Crystal & Symmetry & Method & Shear modulus [GPa] & Modulus of elasticity in tension [GPa] \\
\hline
Cu$_{4}$Mo$_{5}$O$_{17}$ & P-1 & r²SCAN+U & 33 & 89 \\